CSi<sub>7</sub> (No. 115), (001) plane strained biaxially by -0.5%; r²SCAN; lattice constant a: 3.631 Å; lattice constant c: 10.46 Å; density: 2.511 g/cm³; mean distance to the nearest neighbour: 2.212 Å; shortest distance from Si to its first shell of neighbours: 2.069 Å; longest distance from Si to its first shell of neighbours: 2.304 Å
K2AlTlTe4 (I-42m); GGA-PBEsol; longitudinal speed of sound in a polycrystal: 2.556 km/s; transverse speed of sound in a polycrystal: 1.448 km/s; elastic Debye temperature: 150.2 K
CuIr<sub>2</sub>Zr (No. 123); PET-OMat-S (machine-learned potential); volume: 15.3 Å³ per atom
Ta2WVC4 (Amm2); optB88-vdW; volume: 10.9 Å³ per atom
AgAl<sub>5</sub> (No. 164); PET-OMat-S (machine-learned potential) (remark: without LO-TO splitting); highest zone-center phonon frequency: 315 cm⁻¹
I<sub>3</sub>Li<sub>2</sub>Tl (No. 115); r²SCAN (remark: without LO-TO splitting); highest zone-center phonon frequency: 351 cm⁻¹
rutile-type tantalum dioxide; HSE; density of states within about 0.2 eV of the Fermi level: 0.249 states/eV per atom
CuHfInPd (No. 216), (110) plane strained biaxially by +4.5%; r²SCAN; calculated band gap: 0.00 eV
Ge<sub>3</sub>S<sub>2</sub>Se<sub>2</sub>Sn (No. 160), (0001) plane strained biaxially by -1%; DFT-LDA; energy relative to the unstrained cell: 1.412 meV/atom; mean in-plane stress, positive in tension: -1.055 GPa
Ag<sub>2</sub>CdSe<sub>4</sub> (No. 88), under 6 GPa pressure; GGA-PBEsol; lowest optical phonon at the zone centre (negative if imaginary): -44.01 cm⁻¹
CsSSbTe (No. 160); GAM; volume: 36.6 Å³ per atom
Hf<sub>2</sub>S<sub>4</sub>Se<sub>4</sub>TiZr (No. 12); r2SCAN+rVV10 (remark: doubtful: it includes the strain energy of another functional's geometry); formation energy: -1.64 eV per atom